{"formula": "atomic Cl adsorbed on bare WC(0001), ending in W", "case": "coverage 1.14 per nm²", "xc": "r²SCAN+rVV10", "min. d(Cl–W), adsorbate Cl to surface W [Å]": 2.49}
{"formula": "MoCl5 adsorbed on W(110)-(2×1)-O with 0.5 ML O in threefold hollows", "case": "coverage 0.88 per nm², intact", "xc": "rev-vdW-DF2", "remark": "at best metastable, as a reacted form is lower in r2SCAN+rVV10", "min. d(Cl–W), adsorbate Cl to surface W [Å]": 2.52}